DFT results

AgCuSe$_{6}$ (C2/m) was studied in rev-vdW-DF2, where its calculated electronic band gap equals 0.00 eV.

MgPt6Ga (P4/mmm) was studied in DFT-HSE06, where its calculated electronic band gap equals 0.00 eV.

gamma-MoC (P$\bar{6}$m2) (under biaxial strain of +1.5% in the (0001) plane) was studied in DFT (LDA), where its calculated electronic band gap equals 0.00 eV. As measured, unstrained MoC (NaCl type, Fm-3m) has a band gap of 0 eV (a metal, no gap).

Within optB88-vdW, orthorhombic BaSi$_{2}$ is found to have a calculated electronic band gap of 0.82 eV. Experimentally, it has a band gap of 1.3 eV (orthorhombic, BaSi2 type, 300 K, indirect; one of two listed values).